DFT results

* monoclinic H3PS4 (space group Cm, monoclinic): r²SCAN+D3(BJ) directionally averaged hole effective mass (harmonic mean) 1.544 m_e
* monoclinic intermetallic Ba2Au2Sn (space group C2/c, monoclinic): HSE06 hybrid DFT calculated band gap 0.0 eV